Within DFT-PBEsol, Mn3TlAuO8 (Cm) is found to have a formation energy per atom of -1.28 eV per atom. Ti2ZrNbSi4 (Pmmm) was studied in WC, where its formation energy per atom equals -0.54 eV per atom. Within PBE+D3(BJ), Al8Se5S3 (Pm) (under biaxial strain of +2.4% in the (001) plane) is found to have an average volume per atom of 24.3 Å^3/atom. Within DFT-PBEsol, HfSc2O5 (Cmc21) (-1.2% strain applied along the [100] axis) is found to have an a of 3.884 Å, a lattice parameter b of 10.40 Å, a c of 10.44 Å, a calculated density of 5.488 g/cm³, a mean distance to the closest neighbouring atom of 2.024 Å and a shortest O–neighbor distance in the first coordination shell of 1.984 Å. Within DFT-PBE, Al2NiTi (I4/mmm) (+1.5% strain applied along the [001] axis) is found to have an average volume per atom of 14.2 Å^3/atom. Bi3SbSeTe5 (Cm) was studied in HSE06@PBE, where its calculated bandgap equals 0.76 eV. Mg2SiGeN4 (Pc) (+1.5% biaxial strain in the (010) plane) was studied in DFT-PBEsol, where its average volume per atom equals 11.4 Å^3/atom. FeCaF4 (I4/mcm) was studied in DFT-PBEsol, where its largest local magnetic moment (spin contribution) equals 3.339 μB.